Simulation summary

- La2Rh5InSi2 (space group P4/mbm, no. 127): DFT-r2SCAN plasma frequency 3.53 eV, rms Fermi velocity 5.78 ×10⁵ m/s, resistivity times mean free path 23.7 ×10⁻¹⁶ Ω m², lowest plasma frequency 2.12 eV, highest plasma frequency 5.33 eV, resistivity times mean free path along best axis 10.9 ×10⁻¹⁶ Ω m²
- Y2NiAs2 (space group P63/mmc, no. 194): DFT-r2SCAN states at the Fermi level 0.24 per eV per atom
- Rb3La3PuO8 (space group R-3m, no. 166): r2SCAN+U other spins edge below the valence band top 1.22 eV, other spins edge above the conduction band bottom 1.05 eV
- RaSrAl4O8 (space group Imm2, no. 44): DFT-r2SCAN electron mass (along c) 0.39 m_e, electron mass (along b) 0.39 m_e, electron mass (along a) 0.42 m_e